Compound	Symmetry	Functional	Result
ordered LaGa0.5Al0.5O3	C2/m	r2SCAN	electron effective mass along [010] 0.65 m_e; conduction-band effective mass at 13° from the a axis 0.78 m_e; electron effective mass along a direction 13° from the reciprocal axis c* 0.86 m_e
Cr2SiO6	Pnnm	HSE06	calculated minimum vertical gap between the valence and conduction bands 0.74 eV